DFT results

compound	space group	system	functional	remark	net spin magnetisation per cell [Bohr magnetons]	largest single-site spin moment (m_max) [Bohr magnetons]
rhombohedral Cu3 O8 P2	#146	P-site As (site 1 of 2), 1 in 4	r2SCAN	not the ground state	6	0.699
tetragonal trigermanium tetranitride	#141	Ge-site Nb (4-fold site), 1 in 12	WC	doubtful: the moment doesn't fit the electron count, so bands are partly filled on this k-mesh	0.750	0.231
monoclinic cadmium metastannate	#11	Sn-site Bi, 1 in 6	PBEsol	doubtful	0.125	0.019
tetragonal nickel(II) aluminate	#141	Al-site Ag, 1 in 8	HSE12s	-	10	1.780